Computed values

amorphous ternary oxide containing indium and zinc in a mole ratio of 5 to 1, In atom (bonded to 5 O; 2.87 Å from the defect) at two interstitial H from a split H2 (charge 0; as one H on metal and a hydroxyl; the metals nearest to either H are In at 1.8 Å, Zn at 2.3 Å, Zn at 2.4 Å, In at 2.8 Å and In at 2.8 Å) by LAK on r²SCAN geometries (remark: such values missed their lab check, which had only other elements; a learned potential made the glass) => ¹¹⁵In NMR quadrupolar coupling parameter C_Q -313 MHz